With r²SCAN+U, we obtain for TiPtBa2O6(100) [Fm-3m] (remark: may be polar) a specific surface energy of 1.29 J m⁻².
With r2SCAN, we obtain for RuSi7(11-20) [R-3] a specific surface energy of 1.31 J m⁻².